First-principles data

MACE-MPA-0+D3(BJ) (machine-learned potential) gives InRhO3 perovskite an E_form of -1.26 eV atom⁻¹. HSE06 predicts that a nanosheet of SnGeS2Se2 (P2_1/m, monoclinic) (3 layers) has a theoretical minimum direct energy gap of 1.119 eV and a hole eff. mass (directional harmonic avg.) of 0.444 m0. PBEsol predicts that a (001) film of Fe2Pt (about 11 Å thick, with Cu for the outermost Fe) has a work function φ of 4.85 eV. PBEsol predicts that hafnium zirconium zinc oxide (HfZr2ZnO) (Cmc2_1, orthorhombic) has an E_form of -1.26 eV atom⁻¹.